Task: estimate the r2SCAN+rVV10 result for a free-standing (101) slab of polar orthorhombic (Pca21) Hf0.5Zr0.5O2 with 10 cation layers ([001] polar axis, Hf and Zr on alternating atomic planes, pristine surfaces) (remark: not checked against measurements).
Answer: cation interlayer distance d_7,8, counted from the positive polar face 1.872 angstrom, cation interlayer distance d_8,9, counted from the positive polar face 1.935 angstrom and cation interlayer distance d_9,10, counted from the positive polar face 1.606 angstrom